Simulation summary

compound & symmetry & functional & calculated E$_{g}$^dir [eV] \\
\hline
C2N4S2 & P21/c & r2SCAN+D4 & 2.71 \\
PdK$_{4}$P$_{2}$Cl$_{2}$ & Ima2, no. 46 & HSE06 & 2.09 \\